formula	symmetry	system	observed	method	remark	E<sub>surf</sub> [J/m2]
Fe<sub>2</sub>GaN<sub>3</sub>(010) surface	Imm2	film thickness 9.4 Å	-	DFT (PBE)	doubtful	1.42
InP(110) surface	-	film thickness 22.8 Å	surface energy 0.86 J/m² (single crystal, (110) face, indentation bend fracture)	DFT (PBEsol)	-	0.69
hcp Ni(0001) surface	P6<sub>3</sub>/mmc	film thickness 18.4 Å	Ni (Fm-3m): mean surface energy 2.28 J/m² (crystal-vapor)	ADP (force field)	-	1.92
rutile O<sub>2</sub>W(100) surface	-	film thickness 10.0 Å	-	DFT (PBEsol)	-	1.95
In<sub>2</sub>PtSr(001) surface	Cmcm	film thickness 16.0 Å	-	PET-OMat-S (machine-learned potential)	-	0.74
TiNb2CN2	Imm2	(010) surface, 4.3 Å film	-	DFT (PBEsol)	-	1.69
AsIn<sub>2</sub>N(11-20) surface	R3m	film thickness 5.8 Å	-	PW91	-	0.47
antifluorite K<sub>2</sub>Se(111) surface	Fm-3m	film thickness 12.9 Å	-	PET-OMat-S (machine-learned potential)	-	0.16
CsI<sub>3</sub>(001) surface	Pnma	film thickness 15.1 Å	-	PBE+D3(BJ)	doubtful: it includes the strain energy of another functional's geometry	0.17
CsCl-type RuZr(110) surface	-	film thickness 9.1 Å	-	DFT (PBE)	doubtful: it includes the strain energy of another functional's geometry	2.07
ordered Cd<sub>0.5</sub>Zn<sub>0.5</sub>O(11-20) surface	P3m1	film thickness 5.1 Å	-	r2SCAN meta-GGA	-	0.91
Fe<sub>4</sub>Ni(001) surface	I4/mmm	film thickness 21.3 Å	-	revPBE	doubtful: it includes the strain energy of another functional's geometry	2.57
AlAs<sub>3</sub>GaIn(11-20) surface	P3m1	film thickness 4.2 Å	-	MACE-MPA-0 (machine-learned potential)	-	0.48
CdMgTe<sub>3</sub>Zn(10-10) surface	P6<sub>3</sub>mc	film thickness 3.9 Å	-	DFT (PBEsol)	-	0.25
YInTeSe	R3m	(11-20) surface, 4.2 Å film	-	DFT-LDA	doubtful: it includes the strain energy of another functional's geometry	0.55
B2 AlCo(110) surface	Pm-3m	film thickness 12.0 Å	-	DFT (PBE)	doubtful: it includes the strain energy of another functional's geometry	2.14